Calculated properties

With LAK, we obtain for the neutral Sn vacancy (site 3 of 3) in ordered Sn0.25Si0.75 (R3) (supercell size: 24 atoms, chemical potential limit: Si-rich) (remark: doubtful: it includes the strain energy of another functional's geometry) a defect formation enthalpy ΔHf of 3.73 eV.